transition-state theory on ωB97M-V//r2SCAN+rVV10 run on amorphous Al2O3 with 7.2 OH per nm², H2 adsorbed on a full inhibitor layer of methanethiol (bound by MeSH + OH* → CH3S* + H2O; 4.5 per nm²), 1.11 nm² cell (remark: r2SCAN+rVV10 missed its lab check on layers' densities and losses; one patch of a glass that a learned potential made; the slab has a lower form) finished: k_B T² d ln k_des/dT for molecular desorption at 250 °C = 0.02 eV, log10 of the first-order rate constant for molecular desorption in s⁻¹ at 150 °C = 12.6, log10 of the first-order rate constant for molecular desorption in s⁻¹ at 250 °C = 12.6, log10 of the first-order rate constant for molecular desorption in s⁻¹ at 350 °C = 12.7, log10 of the first-order rate constant for molecular desorption in s⁻¹ at 450 °C = 12.7
transition-state theory on rev-vdW-DF2//r2SCAN+rVV10 run on a-HfO2 (6.7 OH/nm²), dichlorobis(cyclopentadienyl)hafnium adsorbed on a full inhibitor layer of (dimethylamino)trimethylsilane (bound by SiMe3(NMe2) + H* → SiC3H9* + C2H7N; 2.5 per nm²), 1.19 nm² supercell (remark: not checked against measurements; one patch of a glass that a learned potential made; with estimated vibrations) finished: k_B T² d ln k_des/dT for molecular desorption at 250 °C = 0.55 eV, log10 of the first-order rate constant for molecular desorption in s⁻¹ at 150 °C = 11.1, log10 of the first-order rate constant for molecular desorption in s⁻¹ at 250 °C = 12.3
transition-state theory on r2SCAN+rVV10 run on bare ruthenium(0001), tetrakis(dimethylamido)titanium adsorbed on a full inhibitor layer of (dimethylamino)trimethylsilane (bound by SiMe3(NMe2) → SiC5H14N* + ½ H2; 1.9 per nm²), less one molecule per cell,, 1.57 nm² supercell (remark: not checked against measurements; with estimated vibrations) finished: k_B T² d ln k_des/dT for molecular desorption at 250 °C = 2.08 eV, log10 of the pre-exponential factor for molecular desorption in s⁻¹ at 250 °C = 23.8, log10 of the first-order rate constant for molecular desorption in s⁻¹ at 150 °C = -1.0, log10 of the first-order rate constant for molecular desorption in s⁻¹ at 250 °C = 3.8, log10 of the first-order rate constant for molecular desorption in s⁻¹ at 350 °C = 7.0
transition-state theory on rev-vdW-DF2//r2SCAN+rVV10 run on bare copper(111), butylphosphonic acid adsorbed, 1.48 nm² supercell (remark: this method missed its lab check on desorption) finished: k_B T² d ln k_des/dT for molecular desorption at 250 °C = 0.97 eV, log10 of the first-order rate constant for molecular desorption in s⁻¹ at 150 °C = 7.0, log10 of the first-order rate constant for molecular desorption in s⁻¹ at 250 °C = 9.2, log10 of the first-order rate constant for molecular desorption in s⁻¹ at 350 °C = 10.7, log10 of the first-order rate constant for molecular desorption in s⁻¹ at 450 °C = 11.7
transition-state theory on optB88-vdW//r2SCAN+rVV10 run on a-SiO2 (4.1 OH/nm²), RuO4 adsorbed on a full inhibitor layer of trimethoxy(propyl)silane (bound by Si(nPr)(OMe)3 + H* → SiC5H13O2* + CH4O; 2.8 per nm²), 1.45 nm² supercell (remark: not checked against measurements; one patch of a glass that a learned potential made; the slab has a lower form; with estimated vibrations) finished: k_B T² d ln k_des/dT for molecular desorption at 250 °C = 0.33 eV, log10 of the first-order rate constant for molecular desorption in s⁻¹ at 150 °C = 11.4, log10 of the first-order rate constant for molecular desorption in s⁻¹ at 250 °C = 12.2, log10 of the first-order rate constant for molecular desorption in s⁻¹ at 350 °C = 12.7
transition-state theory on HSE06-D3(BJ)//r2SCAN+rVV10 run on amorphous Si3N4 with 4.3 NH2 and 4.3 NH per 100 Å² of surface, TiCl4 adsorbed on a full inhibitor layer of acetic acid (bound by AcOH + NH2* → C2H3O2* + NH3; 4.3 per nm²), 1.16 nm² supercell (remark: not checked against measurements; one patch of a glass that a learned potential made; the slab has a lower form; with estimated vibrations) finished: k_B T² d ln k_des/dT for molecular desorption at 250 °C = 1.18 eV, log10 of the first-order rate constant for molecular desorption in s⁻¹ at 150 °C = 3.6, log10 of the first-order rate constant for molecular desorption in s⁻¹ at 250 °C = 6.3, log10 of the first-order rate constant for molecular desorption in s⁻¹ at 350 °C = 8.1
transition-state theory on optB88-vdW//r2SCAN+rVV10 run on amorphous TiO2 with 4.1 OH per nm², MoO2Cl2 adsorbed on a full inhibitor layer of butylphosphonic acid (bound by BuPO3H2 + OH* → PC4H10O3* + H2O; 3.4 per nm²), 1.46 nm² cell (remark: not checked against measurements; one patch of a glass that a learned potential made; with estimated vibrations) finished: k_B T² d ln k_des/dT for molecular desorption at 400 °C = 0.68 eV, log10 of the first-order rate constant for molecular desorption in s⁻¹ at 250 °C = 11.3, log10 of the first-order rate constant for molecular desorption in s⁻¹ at 400 °C = 12.8
transition-state theory on r2SCAN+rVV10 run on clean TiN(100), bis(ethylcyclopentadienyl)ruthenium adsorbed on a full inhibitor layer of dichlorodimethylsilane (bound by SiMe2Cl2 → SiC2H6Cl* + Cl*; 1.7 per nm²), 1.78 nm² supercell (remark: not checked against measurements; with estimated vibrations) finished: k_B T² d ln k_des/dT for molecular desorption at 250 °C = 0.90 eV, log10 of the pre-exponential factor for molecular desorption in s⁻¹ at 250 °C = 18.2, log10 of the first-order rate constant for molecular desorption in s⁻¹ at 150 °C = 7.5, log10 of the first-order rate constant for molecular desorption in s⁻¹ at 250 °C = 9.6, log10 of the first-order rate constant for molecular desorption in s⁻¹ at 350 °C = 10.9
transition-state theory on r2SCAN+rVV10 run on bare tungsten(110), tetrakis(dimethylamido)hafnium adsorbed on a full inhibitor layer of butanethiol (bound by BuSH → C4H9* + S* + ½ H2; 2.7 per nm²), less one molecule per cell,, 1.48 nm² supercell (remark: not checked against measurements; the inhibitors move aside, over an unknown barrier; with estimated vibrations) finished: k_B T² d ln k_des/dT for molecular desorption at 250 °C = 1.24 eV, log10 of the pre-exponential factor for molecular desorption in s⁻¹ at 250 °C = 23.7, log10 of the first-order rate constant for molecular desorption in s⁻¹ at 150 °C = 8.9, log10 of the first-order rate constant for molecular desorption in s⁻¹ at 250 °C = 11.7
transition-state theory on r2SCAN+rVV10 run on bare Mo(110), tetrakis(tert-butoxo)hafnium adsorbed, 1.54 nm² cell finished: k_B T² d ln k_des/dT for molecular desorption at 250 °C = 3.30 eV, log10 of the pre-exponential factor for molecular desorption in s⁻¹ at 250 °C = 23.9, log10 of the first-order rate constant for molecular desorption in s⁻¹ at 150 °C = -15.4, log10 of the first-order rate constant for molecular desorption in s⁻¹ at 250 °C = -7.9, log10 of the first-order rate constant for molecular desorption in s⁻¹ at 350 °C = -2.8, log10 of the first-order rate constant for molecular desorption in s⁻¹ at 450 °C = 0.8
transition-state theory on rev-vdW-DF2//r2SCAN+rVV10 run on clean TiSi2(001) with the C54 structure, (1,3-cyclohexadiene)(p-cymene)ruthenium adsorbed, 1.57 nm² supercell (remark: not checked against measurements; the adsorbed molecule has a nearly broken bond; the slab has a lower form) finished: k_B T² d ln k_des/dT for molecular desorption at 250 °C = 2.87 eV, log10 of the first-order rate constant for molecular desorption in s⁻¹ at 150 °C = -14.4, log10 of the first-order rate constant for molecular desorption in s⁻¹ at 250 °C = -7.9, log10 of the first-order rate constant for molecular desorption in s⁻¹ at 350 °C = -3.5, log10 of the first-order rate constant for molecular desorption in s⁻¹ at 450 °C = -0.3
transition-state theory on rev-vdW-DF2//r2SCAN+rVV10 run on Cu2O(100) with a bridging OH density of 5.6 nm⁻², as a model of the native oxide on Cu, tricarbonyl(1,3-cyclohexadiene)ruthenium adsorbed, 1.43 nm² supercell (remark: not checked against measurements) finished: k_B T² d ln k_des/dT for molecular desorption at 250 °C = 0.48 eV, log10 of the first-order rate constant for molecular desorption in s⁻¹ at 150 °C = 11.9, log10 of the first-order rate constant for molecular desorption in s⁻¹ at 250 °C = 13.0
transition-state theory on rev-vdW-DF2//r2SCAN+rVV10 run on disordered RuO2 layer on Ru(0001), with 3.8 OH per nm² (a model of ruthenium's native oxide), HfCl4 adsorbed on a full inhibitor layer of (dimethylamino)trimethylsilane (bound by SiMe3(NMe2) + H* → SiC3H9* + C2H7N; 2.5 per nm²), less one molecule per cell,, 1.57 nm² cell (remark: not checked against measurements; its electronic state is in doubt; one patch of a glass that a learned potential made; with estimated vibrations) finished: k_B T² d ln k_des/dT for molecular desorption at 250 °C = 2.04 eV, log10 of the first-order rate constant for molecular desorption in s⁻¹ at 150 °C = -5.5, log10 of the first-order rate constant for molecular desorption in s⁻¹ at 250 °C = -0.9, log10 of the first-order rate constant for molecular desorption in s⁻¹ at 350 °C = 2.2
transition-state theory on rev-vdW-DF2//r2SCAN+rVV10 run on AlN(0001), with NH2 on three in four of the top Al atoms and NH3 on the rest, MoF6 adsorbed, 1.00 nm² cell (remark: not checked against measurements; includes a surface proton's move; the polar slab has an unscreened field) finished: k_B T² d ln k_des/dT for molecular desorption at 250 °C = 1.05 eV, log10 of the first-order rate constant for molecular desorption in s⁻¹ at 150 °C = 6.8, log10 of the first-order rate constant for molecular desorption in s⁻¹ at 250 °C = 9.2, log10 of the first-order rate constant for molecular desorption in s⁻¹ at 350 °C = 10.8, log10 of the first-order rate constant for molecular desorption in s⁻¹ at 450 °C = 12.0
transition-state theory on optB88-vdW//r2SCAN+rVV10 run on a-Ta2O5 (4.7 OH/nm²), tetrakis(dimethylamido)hafnium adsorbed on a full inhibitor layer of aniline (bound by aniline + OH* → C6H6N* + H2O; 3.9 per nm²), 1.27 nm² supercell (remark: not checked against measurements; one patch of a glass that a learned potential made; the slab has a lower form; with estimated vibrations) finished: k_B T² d ln k_des/dT for molecular desorption at 250 °C = 0.89 eV, log10 of the first-order rate constant for molecular desorption in s⁻¹ at 150 °C = 8.5, log10 of the first-order rate constant for molecular desorption in s⁻¹ at 250 °C = 10.5, log10 of the first-order rate constant for molecular desorption in s⁻¹ at 350 °C = 11.9
transition-state theory on r2SCAN+rVV10 run on amorphous MoO3 with 4.1 OH/nm² (model of the native oxide on Mo), MoCl5 adsorbed on a full inhibitor layer of ethanol (bound by EtOH + OH* → C2H5O* + H2O; 3.4 per nm²), 1.46 nm² supercell (remark: not checked against measurements; one patch of a glass that a learned potential made; with estimated vibrations) finished: k_B T² d ln k_des/dT for molecular desorption at 400 °C = 1.48 eV, log10 of the pre-exponential factor for molecular desorption in s⁻¹ at 400 °C = 17.4, log10 of the first-order rate constant for molecular desorption in s⁻¹ at 250 °C = 3.1, log10 of the first-order rate constant for molecular desorption in s⁻¹ at 400 °C = 6.3, log10 of the first-order rate constant for molecular desorption in s⁻¹ at 550 °C = 8.3